Computed values

[HSE06 on r2SCAN geometries] zinc selenide (F-43m), coherent (111) twin boundary, rotation twin, 3% compression along the plane normal, enthalpy at that constant normal stress (remark: not checked against measurements): fault energy = 9.9 mJ/m²
[r2SCAN ΔSCF on HSE06 geometries] HfO2/SiO2 on Si0.75Ge0.25(001) strained to Si, Si atom (bonded to 1 H at 1.50 Å, 2 O at 1.63 to 1.64 Å and 1 Ge at 2.43 Å; bonded to the added H; 0.4 Å into the amorphous SiO2 from the Si0.75Ge0.25/SiO2 interface at the channel's upper face) at interstitial H (charge -1; 1.4 Å into the amorphous SiO2 from the Si0.75Ge0.25/SiO2 interface at the channel's upper face) in a stack (remark: atoms' shifts narrowly missed their lab check; one small model of the interface; the alloy is an ordered stand-in; the frozen core made Si's shifts 12% too large in test molecules; includes this model's interface dipole): core-level Si 2p binding-energy shift (relative to the mean line inside the Si0.75Ge0.25 without the defect) = 1.69 eV
[LAK on r2SCAN geometries] amorphous InGaZnO4 of low density (5.53 g/cm³), O atom (of a hydroxyl; neighbours In at 2.12 Å (which has 6 O), In at 2.23 Å (5 O), In at 2.58 Å (5 O); H at 0.978 Å; 0.98 Å from the defect) at interstitial H (charge -1; as a hydroxyl; nearest metals Ga at 2.4 Å, In at 2.6 Å, In at 2.7 Å, Ga at 2.7 Å and Ga at 2.9 Å) (remark: such values missed their lab check; a learned potential made the glass; metals trap two of the electrons, and in HSE06 such forms are almost never as stable as charge +1; the sign means little, as η is near 1): quadrupole coupling C_Q of ¹⁷O = -5.30 MHz, field-gradient asymmetry η = 0.80
[DFT (r2SCAN)] amorphous Ga2O3, Ga atom (bonded to 5 O; 3.85 Å from the defect) at an O vacancy (charge 0; the missing O was bonded to 3 Ga; nearest metals Ga at 1.7 Å, Ga at 1.9 Å, Ga at 3.1 Å, Ga at 3.2 Å and Ga at 3.7 Å) (remark: such values missed their lab check; a learned potential made the glass; includes a lasting rearrangement of the glass): quadrupole coupling C_Q of ⁷¹Ga = 9.2 MHz, field-gradient asymmetry η = 0.78
[r2SCAN-D4/SMD//B3LYP-D4] HF2⁻-induced rupture of the Si–Cl bond of SiCl3-Cl in aqueous media, microsolvated by 3 extra waters, 1 mol/L etchant, associative route (remark: this method missed its lab check; the change with temperature is unreliable): log10 of the Eyring rate per bond in s⁻¹ (80 °C, 1 mol/L of etchant) = 4.8
[ωB97M-V without VV10//ωB97X-D3(BJ)] gaseous YF, name: yttrium monofluoride (remark: not checked against measurements): mean static electronic polarizability = 17.5 Å³
[r2SCAN+rVV10] H2 adsorbed on hydroxylated hexagonal La2O3(0001), with 10.0 OH per nm², coverage 0.83 per nm², intact (remark: not checked against measurements; one of several forms of this termination; the surface is metastable, as it has a lower form): adsorption energy (negative if bound) = -0.13 eV
[HSE06 on r2SCAN geometries] amorphous oxide with a metal composition of In:Ga:Zn = 2:1:1, O atom (bonded to 2 In and 2 Ga; to 2 In and 1 Ga without the defect; 2.78 Å from the defect) at an O vacancy holding one H (charge -1; as H on metal; the missing O was bonded to 2 In and 2 Zn; nearest metals Zn at 1.5 Å, Zn at 2.1 Å, In at 2.5 Å, In at 2.5 Å and In at 2.9 Å) (remark: such values missed their lab check; a learned potential made the glass; it may ionize in a larger cell; metals trap two of the electrons, and in HSE06 such forms are almost never as stable as charge +1; includes a lasting rearrangement of the glass): quadrupole coupling C_Q of ¹⁷O = -2.98 MHz